DFT results

Crystal & Symmetry & Method & Energy of formation [eV per atom] & observed \\
\hline
ThNiB$_{4}$ & P4/mmm, #123 & r2SCAN meta-GGA & -0.64 & - \\
Pr2AlSb4 & P-4m2 & r2SCAN+rVV10 & -0.85 & - \\
LiCoWCl$_{6}$ & P2, #3 & r2SCAN+U & -1.22 & - \\
HgTaI$_{2}$Br$_{5}$ & P1, #1 & r2SCAN+D4 & -0.80 & - \\
W$_{4}$MoRe$_{3}$ & P$\bar{4}$m2, #115 & DFT (PBE) & 0.04 & - \\
Ba9Sr40Zn26 & P2/m & DFT (PBEsol) & -0.10 & - \\
NaLiMg$_{3}$Te$_{4}$ & P$\bar{4}$3m, #215 & HSEsol & -1.03 & - \\
CsSrBr$_{2}$Cl & Cmcm, #63 & r2SCAN+rVV10 & -2.43 & - \\
Cr$_{2}$SiO$_{4}$ & Fddd, #70 & PBE+U & -2.45 & - \\
La$_{2}$Te$_{3}$ & R$\bar{3}$c, #167 & r2SCAN+D4 & -1.82 & La2Te3 (I-43d): formation enthalpy = -784.9 kJ/mol, or -1.627 eV/atom \\
LuFe$_{4}$Si$_{2}$ & P4$_{2}$/mnm, #136 & r2SCAN meta-GGA & -0.36 & - \\
AuTe₂Cl & Cmcm & r2SCAN+D4 & -0.23 & - \\